Computed values

LAK on r2SCAN geometries predicts that an In atom (neighbours O at 2.05, 2.12, 2.14 and 2.22 Å; nearest metal Zn at 3.01 Å; 1.94 Å from the defect) with the most spin in its sphere at an O vacancy (charge +1; the missing O was bonded to 3 In; nearest metals In at 1.9 Å, In at 2.0 Å, In at 2.2 Å, Zn at 3.1 Å and In at 3.2 Å) in amorphous InGaZnO4 (remark: not checked against measurements; a learned potential made the glass; it may ionize in a larger cell; the isotropic part lacks core polarization; this form is never the stable one in HSE06) has an A<sub>iso</sub>(¹¹⁵In) of 2950 MHz, an A<sub>min</sub>(¹¹⁵In) (hyperfine principal value of smallest magnitude) of 2876 MHz, an intermediate-magnitude principal value of the ¹¹⁵In hyperfine tensor of 2882 MHz and a principal hyperfine parameter A<sub>ii</sub> of ¹¹⁵In (largest in magnitude) of 3091 MHz.